[r²SCAN+SOC] AuBaGe(11-20) slab (P-6m2), 6.7 Å film: work function Φ = 3.10 eV
[GGA-PBEsol] AlPt5Mg4 (P4/mmm), aluminum-site gallium (Ga_Al), 1 in 4: ΔE_sub = 0.93 eV